Computed values

Calculations on substitutional palladium on the silicon site in 4H-silicon carbide (on the hexagonal site of Si, net spin 3 μB at charge -1 and 2 μB at charge -2) with r2SCAN (remark: such barriers missed their lab check, and real ones can be far lower) yield a Marcus capture barrier (electron capture at charge -1) of 0.02 eV.

Calculations on the nitrogen–hydrogen complex (N_i–H_i) in monoclinic hafnium oxide [P21/c, #14] (net spin 0 μB at charge 0 and 1 μB at charge -1) with HSE06 (remark: one charge is never the lowest (negative U); the host also self-traps holes; from an extrapolated curve; such barriers missed their lab check, and real ones can be far lower) yield a Marcus capture barrier (hole capture at charge -1) of 0.03 eV.

Calculations on a substitutional zinc dopant in diamond cubic silicon [Fd-3m, #227] (net spin 2 μB at charge 0 and 1 μB at charge -1) with HISS (remark: the spin is unsure; such barriers missed their lab check, and real ones can be far lower) yield a Marcus capture barrier (electron capture at charge 0) of 0.94 eV and a Marcus capture barrier (hole capture at charge -1) of 0.09 eV.